Computed values

Task: estimate the HSE06 hybrid DFT result for the (100) surface of Cd3SnSe4 [I-42m] (6.2 Å film).
Answer: surface energy σ 0.47 J/m²

Task: estimate the DFT (PBEsol) result for N5Sn2Ti3(100) surface [C2/m] (5.0 Å thick film).
Answer: surface energy σ 0.22 J/m²

Task: estimate the PET-MAD-S 1.6 (machine-learned potential) result for AlPdRhZn(110) surface [P4mm] (8.5 Å thick film).
Answer: surface energy σ 1.67 J/m²

Q: What does r2SCAN meta-GGA give for CuTe8V4(001) surface [F-43m] (10.7 Å thick film)?
A: The surface energy σ is 0.37 J/m².

Task: estimate the DFT (PBEsol) result for Ir3Ta(0001) surface [R-3m] (4.5 Å thick film).
Answer: surface energy σ 2.89 J/m²

Task: estimate the HSE06 hybrid DFT result for Al4As2GaSb3(100) surface [I-4m2] (8.4 Å thick film).
Answer: surface energy σ 0.63 J/m²

Q: What does r2SCAN+SOC give for Cu2S3Sn(010) surface [Imm2] (5.7 Å thick film)?
A: The surface energy σ is 0.37 J/m².

Task: estimate the r2SCAN+D3(BJ)+SOC result for GeHgRb2Se4(001) surface [I-42m] (17.3 Å thick film) (remark: doubtful: it includes the strain energy of another functional's geometry).
Answer: surface energy σ 0.74 J/m²

Task: estimate the r2SCAN+rVV10 result for Cu3Ni4Zn(100) surface [I4/mmm] (5.9 Å thick film).
Answer: surface energy σ 2.32 J/m²

Q: What does HSE06 hybrid DFT give for the (010) surface of CaLa2Ni4Ga2 [C2/m] (8.3 Å film) (remark: doubtful: it includes the strain energy of another functional's geometry)?
A: The surface energy σ is 1.22 J/m².

Task: estimate the r2SCAN meta-GGA result for B2Mn3(101) surface [P4/mbm] (7.7 Å thick film) (remark: doubtful: it includes the strain energy of another functional's geometry).
Answer: surface energy σ 3.14 J/m²

Q: What does r2SCAN+rVV10 give for MnPt7Si2(100) surface [I4/mmm] (7.9 Å thick film) (remark: not the ground state; doubtful: it includes the strain energy of another functional's geometry)?
A: The surface energy σ is 2.26 J/m².

Task: estimate the HSE06 hybrid DFT result for AgCl6InRb(100) surface [C2] (3.5 Å thick film) (remark: doubtful: it includes the strain energy of another functional's geometry).
Answer: surface energy σ 0.09 J/m²

Task: estimate the HSE06 hybrid DFT result for Au5Ca4In(110) surface [P4/mmm] (10.1 Å thick film) (remark: doubtful: it includes the strain energy of another functional's geometry).
Answer: surface energy σ 0.56 J/m²

Q: What does HISS give for Ag5La4Sr(110) surface [P4/mmm] (8.0 Å thick film) (remark: doubtful: it includes the strain energy of another functional's geometry)?
A: The surface energy σ is 0.77 J/m².

Task: estimate the DFT-LDA result for BiMoTi4(010) surface [C2/m] (5.1 Å thick film) (remark: doubtful: it includes the strain energy of another functional's geometry).
Answer: surface energy σ 2.07 J/m²

Task: estimate the PBEsol+SOC result for AtTl(001) surface [Fm-3m] (14.0 Å thick film).
Answer: surface energy σ 0.10 J/m²

Task: estimate the HSE06 hybrid DFT result for Mg2SiZn(010) surface [Amm2] (9.7 Å thick film) (remark: doubtful: it includes the strain energy of another functional's geometry).
Answer: surface energy σ 0.92 J/m²

Q: What does MS-B86bl give for LuPb2(101) surface [I4/mmm] (14.5 Å thick film) (remark: doubtful: it includes the strain energy of another functional's geometry)?
A: The surface energy σ is 0.64 J/m².

Task: estimate the MACE-MPA-0 (machine-learned potential) result for Co5CuGa4(110) surface [P4/mmm] (4.0 Å thick film).
Answer: surface energy σ 1.49 J/m²

Task: estimate the r2SCAN meta-GGA result for Ag3InMg2(010) surface [Cmmm] (6.9 Å thick film).
Answer: surface energy σ 0.72 J/m²

Q: What does r2SCAN meta-GGA give for Cr2Rh3Zn(110) surface [P4/mmm] (6.3 Å thick film) (remark: doubtful)?
A: The surface energy σ is 1.93 J/m².

Task: estimate the PET-OMat-S (machine-learned potential) result for Ir3Sc2Y(101) surface [P4/mmm] (12.3 Å thick film).
Answer: surface energy σ 1.85 J/m²

Task: estimate the HISS result for Al4V5(110) surface [I4/mmm] (12.2 Å thick film) (remark: doubtful: it includes the strain energy of another functional's geometry).
Answer: surface energy σ 2.06 J/m²